Calculated properties

compound	symmetry	system	method	ionization energy [eV]
GaAlP2	P3m1	(11-20) surface, 3.9 Å film	HSE06@PBE	6.38